Simulation summary

- pristine GaAs (110) facet, Sn atom (bonded to 3 N, and to As of the surface) of intact adsorbed Sn(NMe2)4, surface coverage 0.74 nm⁻²: r2SCAN ΔSCF on r2SCAN+rVV10 geometries (remark: its lab check passed, but had no case like this; partly dissociated, with a bond stretched by over 18%; its calibration, in a metal, may not carry over) core-level Sn 3d5/2 binding energy (from the vacuum level of the adsorbate-free surface, calibrated to one measured line) 491.03 eV